Formula, Space group, Method, Remark, Result
ordered Si0.3Ge0.7, R3m, r²SCAN, -, hole conductivity effective mass (directional harmonic mean) 0.109 m0
CsSr2F5, I4/mmm, rev-vdW-DF2, doubtful, hole conductivity effective mass (directional harmonic mean) 3.435 m0
ordered NaCd0.5Zn0.5F3, Fm-3m, HLE17, doubtful, hole conductivity effective mass (directional harmonic mean) 1.186 m0
ordered Zn2Si0.5Ge0.5O4, F-43m, GGA-PBEsol, -, hole conductivity effective mass (directional harmonic mean) 1.177 m0; polycrystalline shear modulus in the Voigt-Reuss-Hill approximation 71.59 GPa; Hill-averaged Young's modulus 191.3 GPa; elastic tensor component C11 267.9 GPa; elastic tensor component C12 157.7 GPa
Mg4HgZnTe6, P3m1, TASK, -, hole conductivity effective mass (directional harmonic mean) 0.333 m0
BeOsSi, I4mm, r²SCAN, -, hole conductivity effective mass (directional harmonic mean) 0.298 m0
ordered Mg0.75Cd0.25O, C2/m, r²SCAN, -, hole conductivity effective mass (directional harmonic mean) 1.232 m0
RbNaAuBi, Ama2, HSE, doubtful, hole conductivity effective mass (directional harmonic mean) 0.549 m0
InAlBP3, P3m1, MS0, -, hole conductivity effective mass (directional harmonic mean) 0.312 m0
LaGaO2S, P4mm, r2SCAN+D3(BJ), doubtful, hole conductivity effective mass (directional harmonic mean) 0.759 m0
Pb3ZnSe4, I-42m, r2SCAN+rVV10+SOC, -, hole conductivity effective mass (directional harmonic mean) 0.496 m0
In2ZrF6, P-3m1, r2SCAN+rVV10, doubtful, hole conductivity effective mass (directional harmonic mean) 2.980 m0
SnZnSe2, P63mc, rVV10, doubtful: the gap is so narrow that the bands may be inverted, hole conductivity effective mass (directional harmonic mean) 0.564 m0
Mg2ZrGeN4, Pmn21, r²SCAN, doubtful, hole conductivity effective mass (directional harmonic mean) 3.057 m0
GaAl2SbAs2, Imm2, MVS, doubtful, hole conductivity effective mass (directional harmonic mean) 0.272 m0
Li2AcGaSe3S, Cm, GGA-PBEsol, -, hole conductivity effective mass (directional harmonic mean) 0.611 m0; polycrystalline shear modulus in the Voigt-Reuss-Hill approximation 26.72 GPa; Hill-averaged Young's modulus 68.43 GPa; Poisson's ratio (Hill) 0.281; polycrystalline P-wave velocity 4.046 km/s
KLiMgO2, C2/m, vdW-DF-cx, doubtful, hole conductivity effective mass (directional harmonic mean) 2.801 m0
SrZn2O3, Immm, vdW-DF2, -, hole conductivity effective mass (directional harmonic mean) 1.152 m0
K4H3F, I4/mmm, r2SCAN+D3(BJ), -, hole conductivity effective mass (directional harmonic mean) 1.249 m0
BaSn2Te3, P-3m1, MS-B86bl, -, hole conductivity effective mass (directional harmonic mean) 0.211 m0
Cu2ZnSiSe2Te2, C2, DFT-LDA, -, hole conductivity effective mass (directional harmonic mean) 0.172 m0
K2PF5, I4mm, HSE, doubtful, hole conductivity effective mass (directional harmonic mean) 4.557 m0
MgAg2SiS4, I-42m, GGA-PBEsol, doubtful, hole conductivity effective mass (directional harmonic mean) 1.046 m0
YScGa2O4Se2, I4mm, r²SCAN, -, hole conductivity effective mass (directional harmonic mean) 0.712 m0; highest zone-center phonon frequency of the computed cell 651.3 cm^-1; alloy formation enthalpy from the P4mm parent compounds YGaO2Se and ScGaO2Se -0.426 meV atom⁻¹